{"formula": "SrB₂MnO₆", "sg": "R3̄", "xc": "rVV10", "largest on-site spin moment [μ_B]": 2.697}
{"formula": "CaMg₄Ag₂", "sg": "P4₂/mnm", "case": "neutral N in an interstitial position (Nᵢ), 28-atom cell, from the pure elements", "xc": "HSE06", "remark": "doubtful: it includes the strain energy of another functional's geometry", "energy of formation [eV]": -0.09}
{"formula": "ScIr₆Si₄", "sg": "P6̄m2", "xc": "vdW-DF-cx", "density of states within about 0.4 eV of the Fermi energy [states/eV per atom]": 0.354}
{"formula": "MgLa₉Sn₂", "sg": "P4/mmm", "case": "neutral Mg-on-Sn antisite defect (Mg_Sn), 24-atom cell, from the pure elements", "xc": "r2SCAN+SOC", "remark": "doubtful: it includes the strain energy of another functional's geometry", "energy of formation [eV]": 2.01}
{"formula": "Ti₇VSi₈", "sg": "Pmmm", "xc": "optB86b-vdW", "density of states within about 0.4 eV of the Fermi energy [states/eV per atom]": 0.635}
{"formula": "A15 Mo₃Si", "sg": "Pm3̄n", "case": "substitutional Al on the Mo site (Al_Mo), 1 in 24", "xc": "HSE06", "substitution energy E_sub [eV]": 0.86}
{"formula": "CoCuAl₂", "sg": "Fm3̄m", "case": "(1 1 0) surface, 4.1 Å film", "xc": "r2SCAN+rVV10", "surface energy γ [J/m²]": 1.86}
{"formula": "ZrTe₂", "sg": "C2/m", "xc": "r2SCAN", "average volume per atom [Å3/atom]": 27.3}
{"formula": "V₂Co₃", "sg": "P2₁/m", "xc": "WC", "density of states within about 0.4 eV of the Fermi energy [states/eV per atom]": 1.257}
{"formula": "CaY₂Cu", "sg": "P4/mmm", "xc": "PET-OMAD-S (machine-learned potential)", "lowest Γ-point phonon frequency excluding acoustic modes (imaginary reported as negative) [1/cm]": 80.85}
{"formula": "FrICl₂", "sg": "R3̄m", "case": "substitutional Se on the I site (Se_I), 1 in 8", "xc": "PBEsol+SOC", "total spin magnetic moment of the cell [μ_B]": 1, "largest on-site spin moment [μ_B]": 0.435, "largest magnitude of the atomic orbital moment μL [μ_B]": 0.379}
{"formula": "Ta₂NbIn₂S₆", "sg": "C2", "xc": "vdW-DF2", "density of states within about 0.4 eV of the Fermi energy [states/eV per atom]": 0.280}
{"formula": "K2Li3I5", "sg": "C2/m", "xc": "HSE06", "cell length a [Å]": 15.64, "b-axis length [Å]": 4.576, "unit cell dimension c [Å]": 11.10}
{"formula": "NdRh₂Ge₂", "sg": "I4/mmm", "case": "(1 0 0) surface, 6.2 Å film", "xc": "PBEsol", "workfunction [eV]": 4.00}
{"formula": "2H-TaS₂", "case": "substitutional As on the Ta site (As_Ta), 1 in 8", "xc": "r2SCAN+D3(BJ)", "substitution energy E_sub [eV]": 4.66}
{"formula": "U2SbAsSe2", "sg": "P21/m", "case": "(010) surface, 8.0 Å film", "xc": "MACE-MPA-0 (machine-learned potential)", "surface energy γ [J/m²]": 0.86}